First-principles data

We ran PBEsol on an As atom occupying a Ge lattice site (As<sub>Ge</sub>) (next to 3 Si and 1 Sn) in SnSi<sub>5</sub>C<sub>4</sub>Ge<sub>2</sub> [No. 146] (1 out of 4) and found that its substitutional energy is -0.3 eV.
When beta-GaAlO<sub>3</sub> [No. 12] is calculated with PBE, the electron band mass is 0.31 mₑ.